PBEsol run on B2 CoAl [Pm-3m], uniaxially strained by +1% along [001] finished: density of states within about 0.2 eV of the Fermi energy = 0.410 states/eV per atom, isotropically averaged Drude plasma energy = 4.051 eV, bare in-plane plasma frequency ω_p,ab = 4.000 eV, c-axis Drude plasma frequency = 4.151 eV, (ρλ)_avg over directions = 16.72 10⁻¹⁶ Ω m², resistivity–mean free path product in the basal plane = 17.67 10⁻¹⁶ Ω m²
PBE run on TiMoN [R3m], constrained to the TiMoC lattice finished: density of states within about 0.2 eV of the Fermi energy = 0.558 states/eV per atom, average v_F = 3.504 10⁵ m/s
LDA run on L12 TiPd3 [Pm-3m], -1.6% uniaxial strain along [001] (remark: doubtful) finished: density of states within about 0.2 eV of the Fermi energy = 0.309 states/eV per atom
LDA run on VWCP [R3m] finished: density of states within about 0.2 eV of the Fermi energy = 0.512 states/eV per atom, average v_F = 3.491 10⁵ m/s
PBEsol run on B2 PdCu [Pm-3m] (remark: doubtful) finished: density of states within about 0.2 eV of the Fermi energy = 0.686 states/eV per atom
PBEsol run on fluorite-type LuH2, under biaxial strain of +0.75% in the (001) plane finished: density of states within about 0.2 eV of the Fermi energy = 0.193 states/eV per atom, average v_F = 7.178 10⁵ m/s, isotropically averaged Drude plasma energy = 5.111 eV, bare in-plane plasma frequency ω_p,ab = 5.118 eV, c-axis Drude plasma frequency = 5.096 eV, (ρλ)_avg over directions = 13.81 10⁻¹⁶ Ω m²
TPSS run on ZrHg3 [Pm-3m] finished: density of states within about 0.2 eV of the Fermi energy = 0.816 states/eV per atom, average v_F = 4.089 10⁵ m/s
PBEsol+SOC run on PtGe [P63/mmc], on the lattice of PtSn finished: density of states within about 0.2 eV of the Fermi energy = 0.552 states/eV per atom, average v_F = 6.357 10⁵ m/s
r2SCAN run on hcp Cd [P63/mmc], at 1 GPa finished: density of states within about 0.2 eV of the Fermi energy = 0.258 states/eV per atom
vdW-DF2 run on Mo3Al [Pm-3m], on the lattice of Mo3Ni finished: density of states within about 0.2 eV of the Fermi energy = 0.820 states/eV per atom, average v_F = 4.273 10⁵ m/s
AM05 run on AuAg2Ga [P-6m2] (remark: doubtful) finished: density of states within about 0.2 eV of the Fermi energy = 0.310 states/eV per atom, average v_F = 8.313 10⁵ m/s
PBEsol run on W2RuAl5 [P4/mmm] finished: density of states within about 0.2 eV of the Fermi energy = 0.558 states/eV per atom, Voigt–Reuss–Hill shear modulus = 76.51 GPa, E_Hill = 200.6 GPa, elastic tensor component C11 = 239.9 GPa, elastic tensor component C12 = 178.1 GPa, elastic tensor component C13 = 119.1 GPa